Formula & Space group & Functional & Formation enthalpy [eV per atom] \\
\hline
monoclinic Sr$_{3}$PdIrO$_{6}$ & No. 15 & r2SCAN & -2.1 \\
orthorhombic Ba$_{2}$ZnGa$_{3}$ & No. 69 & r2SCAN & -0.5 \\
NdNi9In2 intermetallic & #127 & r2SCAN & -0.2 \\
trigonal Ag$_{5}$Pb$_{2}$O$_{6}$ & No. 162 & r2SCAN & -0.6 \\
orthorhombic Ag$_{5}$Zn$_{6}$Ga & No. 71 & r2SCAN & 0.0 \\
monoclinic Y$_{2}$CoGa & No. 11 & r2SCAN & -0.3 \\
monoclinic CsLiCeBr$_{5}$ & No. 15 & r²SCAN+U & -2.1 \\
tetragonal Sr$_{2}$Pt$_{4}$As$_{2}$P & No. 119 & r2SCAN & -1.0 \\
tetragonal Mg$_{6}$NiSn & No. 101 & r2SCAN & -0.1 \\
tetragonal SrPtGaAl$_{2}$ & No. 107 & r2SCAN & -0.8 \\
orthorhombic CoNi$_{3}$P$_{2}$ & No. 72 & r2SCAN & -0.5 \\
monoclinic CsRbSiTe$_{3}$ & No. 12 & r²SCAN+rVV10 & -0.8 \\
RuCl2F5 & #2 & r²SCAN+rVV10 & -1.5 \\
monoclinic ZnInGaTe$_{2}$S$_{2}$ & No. 5 & r²SCAN+rVV10 & -0.6 \\
monoclinic FrVS$_{2}$ & No. 15 & r²SCAN+rVV10 & -1.3 \\
monoclinic MnPd$_{4}$Bi & No. 12 & r2SCAN & -0.3 \\